DFT results

We ran ωB97X-D3(BJ) on gaseous MoO(NH2)2 (name: diamidooxomolybdenum) (remark: a ground state's spin is unsure) and found that its stockholder (Hirshfeld) charge on Mo is 0.56 e, its stockholder (Hirshfeld) charge on O is -0.36 e and its Hirshfeld charge per amido ligand is -0.10 e.
We ran PBEsol on rescaled r2SCAN geometries on a free-standing 1.19 nm thick (111) film of Au (Fm-3m) (5 atomic layers, 300 K, current along [1-21]) (remark: not checked against measurements) and found that its ballistic conductance per unit width at E − E_F = -0.2 eV is 12.9 G₀/nm, its ballistic conductance per unit width at E − E_F = -0.1 eV is 13.0 G₀/nm, its ballistic conductance per unit width at E − E_F = +0.1 eV is 13.4 G₀/nm and its ballistic conductance per unit width at E − E_F = +0.2 eV is 13.6 G₀/nm.
We ran PBEsol on polar orthorhombic (Pca21) Hf0.5Zr0.5O2 with Ti on 6.25% of the cation sites ((111) film at -2% biaxial strain, one quasi-random Hf15Zr15Ti2O64 cell, uniform polarization reversal through the tetragonal structure) (remark: the same calculation in r2SCAN+rVV10 missed its lab check; real films switch at far lower fields) and found that its theoretical intrinsic coercivity from the steepest slope of the polarization-reversal path, forward is 10.7 MV/cm and its intrinsic E_c from the steepest slope of the path (backward) is 10.0 MV/cm.
When CHCHCHCCHC* + O* → CCHCHCCHC* + OH* on Rh(111) is calculated with rev-vdW-DF2 (remark: this method missed its lab check), the activation barrier from reactants adsorbed at infinite separation is 1.36 eV.
We ran LAK + Landauer transport on the Σ57 (774)[1-10] symmetric tilt grain boundary in bcc Mo (remark: the same calculation in r2SCAN missed its lab check) and found that its specific resistance is 0.981 fΩ m², its electron reflection coefficient R (mean) is 53.1 % and its Landauer conductance per unit area is 0.5411 ×10¹⁵ S/m².
When Mg_Al in zinc-blende aluminum arsenide is calculated with DD-RSH-CAM (remark: this charge state isn't settled), the closest magnesium–arsenic distance, charge state 0 is 2.52 Å and the Mg dopant offset from the lattice site at q = 0 is 0.00 Å.
We ran HSE06-D3(BJ)//r2SCAN+rVV10 with a ωB97M-V cluster correction on the reaction GeH3* + H* → GeH2* + H2(g) (elimination from an adsorbed fragment; the group's H leaves with the other site's H, and its Ge atom bonds to that site) at two neighbouring rebonded atoms at a step's foot (Si-GeH3 and Si-H) on otherwise H-covered Si(001)-2×1 with rebonded SB steps (4.73 nm² cell) (remark: not checked against measurements) and found that its overall reaction energy, products separated is 1.22 eV, its reaction energy to the adsorbed products, before desorption is 1.14 eV and its product desorption energy is 0.07 eV.
When the aqueous reaction CH3C(O)OOH + SiH(SiH3)2(OSiH3) → CH3COOH + Si(OH)(SiH3)2(OSiH3) (undissociated molecules at 1 mol/L in pure water, no explicit solvent) is calculated with PBE0-D3(BJ)/SMD//B3LYP-D4 (remark: checked against only a few measurements), the Δ_rG(25 °C) is -424.4 kJ mol⁻¹.